{"compound": "tetragonal TiTaAl6(113) slab", "space_group": "P4/mmm, tetragonal", "method": "r²SCAN", "electron work function [eV]": 4.18}
{"compound": "tetragonal TaCo2Al5(101) slab", "space_group": "I4/mmm, tetragonal", "system": "no spin", "method": "r²SCAN", "electron work function [eV]": 4.56}
{"compound": "tetragonal Mo5Ge3(110) slab", "space_group": "I4/mcm, tetragonal", "method": "r²SCAN", "electron work function [eV]": 4.74}
{"compound": "tetragonal TaMo4(321) slab", "space_group": "I4/m, tetragonal", "method": "r²SCAN", "electron work function [eV]": 4.14}
{"compound": "monoclinic Ba2Mg3Si4(114) slab", "space_group": "C2/m, monoclinic", "method": "r²SCAN", "electron work function [eV]": 3.47}
{"compound": "tetragonal Hg8In(411) slab", "space_group": "I4/mmm, tetragonal", "method": "r²SCAN+rVV10", "electron work function [eV]": 4.31}
{"compound": "monoclinic HfMoO4(110) slab", "space_group": "C2/m, monoclinic", "method": "GGA-PBEsol", "electron work function [eV]": 4.71}
{"compound": "orthorhombic RhIrB(100) slab", "space_group": "Pnma, orthorhombic", "method": "r²SCAN", "electron work function [eV]": 5.68}
{"compound": "cubic Nb6InSb(100) slab", "space_group": "Pm-3, cubic", "method": "r²SCAN", "electron work function [eV]": 4.05}
{"compound": "orthorhombic Sc2Ni2Zn(013) slab", "space_group": "Immm, orthorhombic", "system": "no spin", "method": "r²SCAN", "electron work function [eV]": 3.48}
{"compound": "Ti3GaC", "space_group": "Cmcm", "system": "(010) surface", "method": "r²SCAN", "electron work function [eV]": 4.13}
{"compound": "LiTiO2", "space_group": "I41/amd", "system": "(001) surface", "method": "r²SCAN+rVV10", "electron work function [eV]": 2.29}
{"compound": "tetragonal La4ThSb5(310) slab", "space_group": "I4/m, tetragonal", "method": "GGA-PBEsol", "electron work function [eV]": 3.63}
{"compound": "Nb4Ru", "space_group": "C2/m", "system": "(111) surface", "method": "r²SCAN", "electron work function [eV]": 4.49}
{"compound": "CaCuSb", "space_group": "P63/mmc", "system": "(0001) surface", "method": "r²SCAN", "electron work function [eV]": 1.39}
{"compound": "tetragonal Ba3LaTl4(103) slab", "space_group": "P4/mmm, tetragonal", "method": "r²SCAN", "electron work function [eV]": 2.80}
{"compound": "tetragonal Mg2Ga5(101) slab", "space_group": "I4/mmm, tetragonal", "method": "r²SCAN", "electron work function [eV]": 4.30}
{"compound": "hexagonal LuHgIn(10-12) slab", "space_group": "P-62m, hexagonal", "method": "r²SCAN", "electron work function [eV]": 3.95}
{"compound": "HoCd3Pb", "space_group": "Imma", "system": "(001) surface", "method": "r²SCAN", "electron work function [eV]": 3.90}
{"compound": "orthorhombic Er5Ni3Al3Ge4(102) slab", "space_group": "Pmmn, orthorhombic", "system": "no spin", "method": "r²SCAN", "electron work function [eV]": 4.00}
{"compound": "monoclinic Hf5TiC5(101) slab", "space_group": "C2/m, monoclinic", "method": "r²SCAN", "electron work function [eV]": 3.65}
{"compound": "monoclinic Mn2Fe3(20-1) slab", "space_group": "C2/c, monoclinic", "method": "r²SCAN", "electron work function [eV]": 4.48}
{"compound": "orthorhombic Mn2Pt5Ge(100) slab", "space_group": "Pbam, orthorhombic", "method": "r²SCAN+rVV10", "electron work function [eV]": 4.71}
{"compound": "tetragonal PrNi2Bi2(110) slab", "space_group": "P4/nmm, tetragonal", "system": "no spin", "method": "r²SCAN+rVV10", "electron work function [eV]": 3.79}